First-principles data

1. alpha-NaFeO2-type HfSrN2 [R-3m]: r²SCAN r2SCAN electronic dielectric constant 8.62
2. A-type Nd2O3(0001)/trigonal CaMg2As2(0001) interface: r²SCAN+rVV10 with HSE06 band edges (remark: 4f levels left out) Ev(Nd2O3) - Ev(CaMg2As2) -2.84 eV, Ec(Nd2O3) - Ec(CaMg2As2) 0.593 eV
3. cubic Ir(111) covered by anti-ThCr2Si2-type La2BiO2(103): r²SCAN+rVV10 work of separation (WoS) 2.27 J/m², shortest distance across the interface 2.15 angstrom, V_CPD -2.17 eV
4. Ag(111) deposited on SrHfO3(001): r²SCAN+rVV10 with HSE06 band edges n-type Schottky barrier 2.22 eV
5. AlAs0.9375Sb0.0625/Al0.3125Ga0.6875As0.125Sb0.875 on InP(001): HSE06 + SOC Ec(Al0.3125Ga0.6875As0.125Sb0.875) - Ec(AlAs0.9375Sb0.0625) 0.363 eV, Ev(AlAs0.9375Sb0.0625) - Ev(Al0.3125Ga0.6875As0.125Sb0.875) -0.970 eV, calculated Eg(AlAs0.9375Sb0.0625) 1.56 eV, calculated Eg(Al0.3125Ga0.6875As0.125Sb0.875) 0.952 eV
6. hexagonal BaNiO3(10-10)/tetragonal MgF2(101) interface: r²SCAN+rVV10 with HSE06 band edges Ev(BaNiO3) - Ev(MgF2) 3.72 eV, Ec(BaNiO3) - Ec(MgF2) -2.71 eV
7. tetragonal InGaSb2(100) [zincblende (110)] covered by L10 MnPt(110): r²SCAN+rVV10 shortest distance across the interface 2.59 angstrom, interface dipole barrier 0.490 eV
8. Im-3m K(111) on P63/mmc BN(0001): r²SCAN+rVV10 with HSE06 band edges (remark: this method failed a lab check: a barrier's change between two metals on one substrate) n-type Schottky barrier 0.526 eV, p-type Schottky barrier 4.99 eV
9. 4H SiC(0001)A covered by cubic ZrO2(111): r²SCAN+rVV10 work of separation (WoS) 3.39 J/m², shortest distance across the interface 1.69 angstrom, interface dipole barrier 1.63 eV
10. trigonal SrMg2As2(10-11) contacted by CaCu5-type ThIr5(10-10): r²SCAN+rVV10 with HSE06 band edges (remark: this method failed a lab check: a barrier's change between two metals on one substrate) n-type Schottky barrier 0.354 eV, p-type Schottky barrier 1.50 eV
11. cubic ZnSe(110) contacted by hexagonal TaB2(0001): r²SCAN+rVV10 with HSE06 band edges (remark: this method failed a lab check: a barrier's change between two metals on one substrate) n-type Schottky barrier 0.217 eV, p-type Schottky barrier 2.12 eV
12. fluorite-type NiSi2(111) covered by cubic CoSi2(111), coincidence cell 2: r²SCAN+rVV10 work of separation (WoS) 2.17 J/m², shortest distance across the interface 2.26 angstrom, V_CPD 0.531 eV
13. hexagonal LiO(11-20) contacted by B2 TbMg(110): r²SCAN+rVV10 with HSE06 band edges (remark: this method failed a lab check: a barrier's change between two metals on one substrate; 4f levels left out) n-type Schottky barrier 0.621 eV, p-type Schottky barrier 3.74 eV
14. bilayer with PbO on top of PdS2: r²SCAN+rVV10 with HSE06 band edges Ec(PbO) - Ec(PdS2) 2.00 eV
15. P42/mbc PdSe(110) on I-42d AgAlSe2(101): r²SCAN+rVV10 with HSE06 band edges Ev(PdSe) - Ev(AgAlSe2) 0.0786 eV, Ec(PdSe) - Ec(AgAlSe2) -1.33 eV
16. SiO2 with a Zr overlayer: r²SCAN (remark: a learned potential made the glass) Φm,eff 3.69 eV, vacuum work function of the electrode cleaved from the insulator 3.43 eV, work of separation W_sep without relaxation 2.97 J/m²